Computed values

- missing O atom with 2 F atoms added, near the boundary of amorphous Al<sub>2</sub>O<sub>3</sub> on amorphous InGaZn<sub>4</sub>O<sub>7</sub>, in the amorphous Al<sub>2</sub>O<sub>3</sub>, 1.9 Å away from interface 1: DFT (r2SCAN) (remark: one site in one model; a lower structure may be missing; not checked against measurements) binding energy (positive if bound) relative to 2 separate atoms of interstitial F 3.7 Å into the amorphous Al<sub>2</sub>O<sub>3</sub>, Fermi level at the VBM of amorphous InGaZn<sub>4</sub>O<sub>7</sub> 2.01 eV, binding energy, positive = bound, referenced to 2 separate F interstitial atoms 3.7 Å into the amorphous Al<sub>2</sub>O<sub>3</sub>, at E<sub>F</sub> = E<sub>mid</sub>(a-InGaZn<sub>4</sub>O<sub>7</sub>) 2.01 eV, F binding energy, positive when bound, referenced to 2 separate F_i 3.7 Å into a-Al<sub>2</sub>O<sub>3</sub>, E<sub>F</sub> at the CBM of a-InGaZn<sub>4</sub>O<sub>7</sub> 2.01 eV